Simulation summary

Crystal	Space group	System	Theory	Result	experimental value
KLiNb2O6	R3	-	r2SCAN+rVV10	mass per unit volume 4.43 g cm⁻³; cohesion energy 6.09 eV atom⁻¹	-
trigonal AuSe$_2$	P-3m1, No. 164	-	r2SCAN+rVV10	mass per unit volume 9.54 g cm⁻³; decomposition energy ΔE$_d$ (compound minus competing phases) 83 meV per atom; cohesion energy 3.05 eV atom⁻¹; electronic DOS g(E$_F$) 0.46 per eV per atom	-
cubic Hf$_2$RuPd	Fm-3m, No. 225	-	DFT-PBE	mass per unit volume 13.16 g cm⁻³; decomposition energy ΔE$_d$ (compound minus competing phases) 69 meV per atom; cohesion energy 6.47 eV atom⁻¹; electronic DOS g(E$_F$) 0.76 per eV per atom	-
AlGeO(BO3)	Pnma	-	DFT-r2SCAN	mass per unit volume 3.79 g cm⁻³; decomposition energy ΔE$_d$ (compound minus competing phases) 21 meV per atom; cohesion energy 6.06 eV atom⁻¹	-
cubic LiRh$_2$Sn	Fm-3m, No. 225	-	DFT-PBEsol	mass per unit volume 9.63 g cm⁻³; electronic DOS g(E$_F$) 0.31 per eV per atom	-
monoclinic YCBr	C2/m, No. 12	-	DFT-PBEsol	mass per unit volume 4.61 g cm⁻³; electronic DOS g(E$_F$) 0.26 per eV per atom	-
monoclinic Si$_6$IBr	P2$_1$/m, No. 11	no spin	r2SCAN+D4	mass per unit volume 3.19 g cm⁻³	-
hexagonal RbZnP	P6$_3$/mmc, No. 194	-	r2SCAN+rVV10	mass per unit volume 3.92 g cm⁻³; decomposition energy ΔE$_d$ (compound minus competing phases) -88 meV per atom; cohesion energy 2.57 eV atom⁻¹	-
orthorhombic LaAcNi$_4$P$_4$	Cmmm, No. 65	-	DFT-r2SCAN	mass per unit volume 7.20 g cm⁻³; decomposition energy ΔE$_d$ (compound minus competing phases) 37 meV per atom; cohesion energy 4.98 eV atom⁻¹; electronic DOS g(E$_F$) 0.73 per eV per atom	-
monoclinic IrTe$_2$	C2/m, No. 12	-	DFT-r2SCAN	mass per unit volume 10.21 g cm⁻³; decomposition energy ΔE$_d$ (compound minus competing phases) -58 meV per atom; cohesion energy 4.23 eV atom⁻¹; electronic DOS g(E$_F$) 0.17 per eV per atom	IrTe2 (P-3m1): density 10.3 g/cm³ (X-ray density)
Sc2SeSI2	Pmm2	-	vdW-DF-cx	mass per unit volume 4.28 g cm⁻³; decomposition energy ΔE$_d$ (compound minus competing phases) 10 meV per atom	-
tetragonal K$_2$PdH$_5$	I4/mmm, No. 139	-	DFT-r2SCAN	mass per unit volume 2.44 g cm⁻³; decomposition energy ΔE$_d$ (compound minus competing phases) 21 meV per atom; cohesion energy 2.49 eV atom⁻¹	-
hexagonal Ti$_3$Mo$_2$Ga$_3$H	P6$_3$/mcm, No. 193	-	DFT-PBE	mass per unit volume 6.98 g cm⁻³; decomposition energy ΔE$_d$ (compound minus competing phases) 22 meV per atom; cohesion energy 4.65 eV atom⁻¹; electronic DOS g(E$_F$) 0.87 per eV per atom	-
trigonal Ag$_8$O$_3$	P-3m1, No. 164	-	DFT-r2SCAN	mass per unit volume 9.16 g cm⁻³; decomposition energy ΔE$_d$ (compound minus competing phases) 53 meV per atom; electronic DOS g(E$_F$) 0.31 per eV per atom	-
Zn7Al	R-3m	-	DFT-r2SCAN	mass per unit volume 6.81 g cm⁻³; cohesion energy 1.69 eV atom⁻¹; electronic DOS g(E$_F$) 0.273 per eV per atom	-
monoclinic ZrGe$_2$F$_6$	C2/m, No. 12	-	r2SCAN+D4	mass per unit volume 4.07 g cm⁻³; electronic DOS g(E$_F$) 0.012 per eV per atom	-
CsPbF3	Cm	-	DFT-PBEsol	mass per unit volume 5.96 g cm⁻³	CsPbF3 (Pm-3m): density 6 g/cm³
double perovskite Cs$_2$BiAuBr$_6$	-	-	r2SCAN+rVV10	mass per unit volume 5.41 g cm⁻³; decomposition energy ΔE$_d$ (compound minus competing phases) 79 meV per atom; cohesion energy 2.86 eV atom⁻¹	-
GaThSbO6	P312	-	BEEF-vdW	mass per unit volume 7.13 g cm⁻³	-
cubic Rb$_2$MnF$_6$	-	-	DFT-r2SCAN	mass per unit volume 3.72 g cm⁻³; decomposition energy ΔE$_d$ (compound minus competing phases) -61 meV per atom; cohesion energy 4.12 eV atom⁻¹	density 3.73 g/cm³ (cubic, K2PtCl6 type, X-ray density)
NaSnF3	R3c	-	DFT-r2SCAN	mass per unit volume 3.78 g cm⁻³; cohesion energy 4.03 eV atom⁻¹	-
tetragonal Ag$_2$MgGeTe$_4$	I-4, No. 82	-	r2SCAN+rVV10	mass per unit volume 5.44 g cm⁻³; decomposition energy ΔE$_d$ (compound minus competing phases) 26 meV per atom; cohesion energy 3.07 eV atom⁻¹	-
rhombohedral PdTe	R3m, No. 160	-	r2SCAN+rVV10	mass per unit volume 8.69 g cm⁻³; decomposition energy ΔE$_d$ (compound minus competing phases) 5 meV per atom; cohesion energy 3.84 eV atom⁻¹; electronic DOS g(E$_F$) 0.41 per eV per atom	PdTe (P63/mmc): cohesive energy 626 kJ/mol (heats of formation); PdTe (kotulskite, nickeline type, P63/mmc): density 9.18 g/cm³
hexagonal Cs$_2$Pd$_3$Bi$_3$	P-6m2, No. 187	-	r2SCAN+rVV10	mass per unit volume 7.48 g cm⁻³; decomposition energy ΔE$_d$ (compound minus competing phases) 61 meV per atom; cohesion energy 3.18 eV atom⁻¹; electronic DOS g(E$_F$) 0.49 per eV per atom	-
tetragonal YAgS$_2$	P-42$_1$m, No. 113	-	r2SCAN+rVV10	mass per unit volume 5.02 g cm⁻³; decomposition energy ΔE$_d$ (compound minus competing phases) -13 meV per atom; cohesion energy 4.99 eV atom⁻¹	-
cubic Ca$_3$AsN	Pm-3m, No. 221	-	DFT-r2SCAN	mass per unit volume 3.26 g cm⁻³; decomposition energy ΔE$_d$ (compound minus competing phases) 6 meV per atom; cohesion energy 4.07 eV atom⁻¹	-
triclinic Sn$_2$SiSF$_6$	P1, No. 1	-	r2SCAN+rVV10	mass per unit volume 4.08 g cm⁻³; decomposition energy ΔE$_d$ (compound minus competing phases) 89 meV per atom; cohesion energy 4.50 eV atom⁻¹	-
tetragonal Zr$_2$Ag$_2$Tl	I4/mmm, No. 139	-	DFT-r2SCAN	mass per unit volume 9.83 g cm⁻³; decomposition energy ΔE$_d$ (compound minus competing phases) 64 meV per atom; cohesion energy 3.90 eV atom⁻¹; electronic DOS g(E$_F$) 0.67 per eV per atom	-
orthorhombic LiBF$_4$	Cmcm, No. 63	-	r2SCAN+rVV10	mass per unit volume 2.68 g cm⁻³; decomposition energy ΔE$_d$ (compound minus competing phases) -86 meV per atom; cohesion energy 5.12 eV atom⁻¹	LiBF4 (orthorhombic): density 1.967 g/cm³
BaSrC4	C2	-	DFT-r2SCAN	mass per unit volume 3.56 g cm⁻³; cohesion energy 5.82 eV atom⁻¹	-
tetragonal BeB$_2$S$_4$	I-42m, No. 121	-	DFT-r2SCAN	mass per unit volume 2.70 g cm⁻³; cohesion energy 4.61 eV atom⁻¹	-
Nb2GeB2	P63/mmc	-	DFT-r2SCAN	mass per unit volume 7.52 g cm⁻³; decomposition energy ΔE$_d$ (compound minus competing phases) 18 meV per atom; cohesion energy 6.49 eV atom⁻¹; electronic DOS g(E$_F$) 0.33 per eV per atom	-